Q: What does DD-PBE0 on HSE06 geometries give for a defect pair of H in an interstitial position and a N vacancy (H_i–V_N) in beta-N4Si3 (charge -1, spin 1/2, on the N site with 3 Si at a mean 1.74 Å, about C1 symmetry) (remark: this charge is never the stable one)?
A: The total net spin on hydrogen atoms is 0.09 electrons, the total net spin on nitrogen atoms is 0.27 electrons and the total net spin on silicon atoms is 0.65 electrons.

Task: estimate the HSE06 hybrid DFT result for a defect pair of H in an interstitial position and a N vacancy (H_i–V_N) in sinoite (N2OSi2) (charge +1, spin 1/2, about C1 symmetry) (remark: this charge is never the stable one).
Answer: total net spin on hydrogen atoms 0.21 electrons, total net spin on nitrogen atoms 0.20 electrons, total net spin on oxygen atoms 0.07 electrons and total net spin on silicon atoms 0.52 electrons

Task: estimate the PBEsol on HSE06 geometries result for a defect pair of N in an interstitial position and H in an interstitial position (N_i–H_i) in monoclinic HfO2 (charge -1, spin 1/2, about C1 symmetry) (remark: this charge is never the stable one).
Answer: total net spin on hydrogen atoms 0.02 electrons, total net spin on hafnium atoms 0.04 electrons, total net spin on nitrogen atoms 0.50 electrons and total net spin on oxygen atoms 0.44 electrons

Q: What does PBEsol on HSE06 geometries give for a defect pair of H in an interstitial position and substitutional P on the Si site (H_i–P_Si) in α-quartz O2Si (space group P3221) (charge -1, spin 1/2, about C1 symmetry) (remark: this charge is never the stable one)?
A: The total net spin on hydrogen atoms is 0.13 electrons, the total net spin on oxygen atoms is 0.36 electrons, the total net spin on phosphorus atoms is 0.47 electrons and the total net spin on silicon atoms is 0.03 electrons.

Task: estimate the r²SCAN on HSE06 geometries result for H in an interstitial position (H_i) in rutile O2Ti (space group P42/mnm) (charge 0, spin 1/2, about C1 symmetry).
Answer: total net spin on hydrogen atoms 0.00 electrons, total net spin on oxygen atoms 0.01 electrons and total net spin on titanium atoms 0.98 electrons

Q: What does DD-PBE0 on HSE06 geometries give for H in an interstitial position (H_i) in c-Si (charge 0, spin 1/2, about D3d symmetry) (remark: this charge is never the stable one; probably depends on the cell's size)?
A: The total net spin on hydrogen atoms is 0.06 electrons and the total net spin on silicon atoms is 0.94 electrons.